Simulation summary

1. α-cristobalite SiO2(101) with 4.9 single silanols per nm², C atom (in C8H19N2OW; bonded to 3 H and C; one of 6 alike) of the adsorbed product of the step O-W(NtBu)2(NMe2)* + H2O → O-W(NtBu)2(OH)* + HNMe2 (earlier: W(NtBu)2(NMe2)2 binds at O-H and loses NMe2 as HNMe2), coverage 0.61 per nm²: r2SCAN on r2SCAN+rVV10 geometries (remark: the product may have lower forms) net Bader charge of the carbon atom in the ground state 0.07 e, C Bader charge (core-hole state, incl. hole charge) -1.08 e, Bader electrons gained by the adsorbate upon core-hole creation (overestimates the charge transfer) 0.09, range (max − min) of C 1s shifts over like atoms in the initial-state approximation 0.16 eV